Computed values

crystal	symmetry	functional	formation energy per atom [eV per atom]
In$_{5}$P$_{2}$AsBi$_{2}$	No. 160	hybrid DFT (HSE06)	-0.15
ZnGaAsO	Pca21	DFT (r2SCAN)	-0.91